Simulation summary

[r2SCAN+rVV10] α-quartz SiO2(10-10) with 7.6 vicinal silanols per nm², band of the O-H stretch of weakly hydrogen-bonded OH bonded to Si (5 modes per cell), 1.3 nm² cell (remark: such values missed their lab check in r2SCAN+rVV10; rough for a hydrogen-bonded group): anharmonic wavenumber (Morse estimate) = 3418 cm-1